DFT results

Formula & Symmetry & Case & Theory & Result \\
\hline
SrSn$_{2}$Cl$_{6}$ & Amm2, orthorhombic & - & r²SCAN+rVV10 & volumetric mass density 3.85 g/cc; E$_{coh}$ per atom 3.64 eV atom⁻¹ \\
W$_{4}$IrBC$_{3}$ & P6$_{3}$mc, hexagonal & - & DFT-r2SCAN & volumetric mass density 16.25 g/cc; energy above the lowest-energy combination of other phases 65 meV atom⁻¹; E$_{coh}$ per atom 7.74 eV atom⁻¹; DOS(E$_{F}$) 0.20 per eV per atom \\
K$_{2}$NaTaSe$_{6}$ & P$\bar{4}$2m, tetragonal & - & DFT-r2SCAN & volumetric mass density 4.11 g/cc; E$_{coh}$ per atom 3.54 eV atom⁻¹ \\
Sc6Be16Si7 & Fm-3m & - & DFT-r2SCAN & volumetric mass density 2.91 g/cc; energy above the lowest-energy combination of other phases 261 meV atom⁻¹; E$_{coh}$ per atom 4.21 eV atom⁻¹; DOS(E$_{F}$) 0.36 per eV per atom \\
gallium(I) chloride & Fm$\bar{3}$m, cubic & - & r²SCAN+U+rVV10 & volumetric mass density 3.27 g/cc \\
CrTi$_{2}$O$_{5}$ & Cmmm, orthorhombic & - & r²SCAN+U & volumetric mass density 3.72 g/cc; energy above the lowest-energy combination of other phases 105 meV atom⁻¹ \\
CoFe$_{2}$Se$_{4}$ & C2/m, monoclinic & spin-unpolarized & DFT-r2SCAN & volumetric mass density 6.47 g/cc; E$_{coh}$ per atom 3.56 eV atom⁻¹; DOS(E$_{F}$) 0.853 per eV per atom \\
WC-type zirconium monosulfide & - & - & DFT-PBE & volumetric mass density 5.72 g/cc; E$_{coh}$ per atom 6.29 eV atom⁻¹; DOS(E$_{F}$) 0.09 per eV per atom \\